We ran DFT-PBEsol on polar orthorhombic (Pca21) HfO₂ with Al on 12.5% of the cation sites and F on 6.25% of the anion sites (0 GPa, one Hf₂₈Al₄O₆₀F₄ quasirandom supercell, spatially uniform +P to −P switching, cross-plane oxygen motion through Pbcm) (remark: the same calculation in r2SCAN+rVV10 missed its lab check; a more distorted form of the stress-free polar phase is lower; real films switch at far lower fields) and found that its intrinsic coercive field from the maximum slope of the switching path, forward is 15.5 MV/cm and its Ec,int from the path's maximum slope, backward direction is 14.8 MV/cm.
We ran DFT (LDA) on orthorhombic Pca2_1 Hf₀.₅Zr₀.₅O₂ with Al and Ge on 6.25% and 3.12% of the cation sites and compensating V_O on 1.56% of the O sites (zero stress, single Zr₁₅Hf₁₄Al₂GeO₆₃ SQS cell, homogeneous polarization switching with polar and spacer layers interchanged) (remark: the same calculation in r2SCAN+rVV10 missed its lab check; real films switch at far lower fields) and found that its intrinsic coercive field from the maximum slope of the switching path, forward is 6.3 MV/cm and its Ec,int from the path's maximum slope, backward direction is 3.5 MV/cm.
When Pca2₁ ZrO₂ with 3.12% Ca on cation sites, compensated by vacancies on 1.56% of O sites ((111) epitaxial film, biaxial strain of +1%, alloy modelled by one Zr₃₁CaO₆₃ SQS, spatially uniform switching where the spacer layers turn polar and the polar layers turn into spacers) is calculated with DFT-r2SCAN (remark: the same calculation in r2SCAN+rVV10 missed its lab check; real films switch at far lower fields), the intrinsic coercive field from the maximum slope of the switching path, forward is 7.1 MV/cm and the Ec,int from the path's maximum slope, backward direction is 6.5 MV/cm.
We ran r2SCAN+rVV10 on polar orthorhombic (Pca21) ZrO2 with Ca on 6.25% of the cation sites and compensating vacancies on 3.12% of the O sites (stress-free, one quasi-random Zr30Ca2O62 cell, uniform polarization reversal with the polar and spacer layers swapping roles) (remark: this method missed its lab check; the polar phase is strongly distorted; includes an atom's hop to another site; real films switch at far lower fields) and found that its intrinsic coercive field from the maximum slope of the switching path, forward is 9.9 MV/cm and its Ec,int from the path's maximum slope, backward direction is 5.5 MV/cm.
We ran r2SCAN+rVV10 on wurtzite-structure AlN with 8.33% of its cation sites occupied by Lu (stress-free, single Al₄₄Lu₄N₄₈ special quasirandom structure, collective polarization reversal through the hexagonal-BN-like intermediate) (remark: this method missed its lab check; real films switch at far lower fields) and found that its intrinsic coercive field from the maximum slope of the switching path, forward is 27.8 MV/cm and its Ec,int from the path's maximum slope, backward direction is 27.8 MV/cm.
When wurtzite-structure Ga₀.₇₅Sc₀.₂₅N with 2.08% of its cation sites occupied by Y (stress-free, single Ga₃₅Sc₁₂YN₄₈ special quasirandom structure, collective polarization reversal through the hexagonal-BN-like intermediate) is calculated with DFT (LDA) (remark: the same calculation in r2SCAN+rVV10 missed its lab check; real films switch at far lower fields), the intrinsic coercive field from the maximum slope of the switching path, forward is 23.4 MV/cm and the Ec,int from the path's maximum slope, backward direction is 23.3 MV/cm.
We ran DFT-PBEsol on Pca2₁ HfO₂ with In on 12.5% and Nb on 12.5% of the cation sites (cell relaxed to zero stress, single Hf₂₄In₄Nb₄O₆₄ SQS, all units switched together via the tetragonal structure) (remark: the same calculation in r2SCAN+rVV10 missed its lab check; the tetragonal structure is no minimum here, so the path may pass by others; real films switch at far lower fields) and found that its intrinsic coercive field from the maximum slope of the switching path, forward is 12.9 MV/cm and its Ec,int from the path's maximum slope, backward direction is 13.2 MV/cm.
When Pca2₁ Hf₀.₅Zr₀.₅O₂ with Ga on 12.5% and Nb on 12.5% of the cation sites (cell relaxed to zero stress, single Hf₁₂Zr₁₂Ga₄Nb₄O₆₄ SQS, all units switched together via the tetragonal structure) is calculated with r2SCAN+rVV10 (remark: this method missed its lab check; the tetragonal structure is distorted; real films switch at far lower fields), the intrinsic coercive field from the maximum slope of the switching path, forward is 5.5 MV/cm and the Ec,int from the path's maximum slope, backward direction is 23.7 MV/cm.
When polar orthorhombic HfO₂ (space group Pca2₁) ((111)-oriented film under +2% epitaxial (biaxial) strain, coherent switching in which polar and spacer layers interchange) is calculated with r2SCAN+rVV10 (remark: this method missed its lab check; real films switch at far lower fields), the intrinsic coercive field from the maximum slope of the switching path, forward is 14.5 MV/cm and the Ec,int from the path's maximum slope, backward direction is 14.5 MV/cm.
We ran r2SCAN+rVV10 on wurtzite-structure AlN with 16.7% of its cation sites occupied by B ((0001) film with εxx = εyy = -2% in the film plane, one Al₄₀B₈N₄₈ SQS supercell, all dipoles reversed together via the layered hexagonal structure) (remark: this method missed its lab check; real films switch at far lower fields) and found that its intrinsic coercive field from the maximum slope of the switching path, forward is 44.5 MV/cm and its Ec,int from the path's maximum slope, backward direction is 44.1 MV/cm.
When Pca2₁ Hf₀.₅Zr₀.₅O₂ with 6.25% Gd on cation sites, compensated by vacancies on 1.56% of O sites ((001) epitaxial film, biaxial strain of +1%, alloy modelled by one Hf₁₅Zr₁₅Gd₂O₆₃ SQS, spatially uniform switching where the spacer layers turn polar and the polar layers turn into spacers) is calculated with DFT-r2SCAN (remark: the same calculation in r2SCAN+rVV10 missed its lab check; real films switch at far lower fields), the intrinsic coercive field from the maximum slope of the switching path, forward is 16.6 MV/cm and the Ec,int from the path's maximum slope, backward direction is 22.9 MV/cm.
We ran r2SCAN+rVV10 on Pca2₁ Hf₀.₅Zr₀.₅O₂ with 3.12% Ca on cation sites, compensated by vacancies on 1.56% of O sites (Zr₁₆Hf₁₅CaO₆₃ SQS (one configuration), (111) film strained biaxially by +3%, collective polarization reversal, anions crossing the cation planes, Pbcm-mediated) (remark: this method missed its lab check; real films switch at far lower fields) and found that its intrinsic coercive field from the maximum slope of the switching path, forward is 17.5 MV/cm and its Ec,int from the path's maximum slope, backward direction is 17.0 MV/cm.